DFT results

crystal; symmetry; theory; remark; energy relative to the composition-weighted average of K2Po and Rb2Po in their Fm-3m forms [meV per atom]
ordered Rb1.5K0.5Po; P-4m2, No. 115; PBEsol+SOC; doubtful: it includes the strain energy of another functional's geometry; 3.242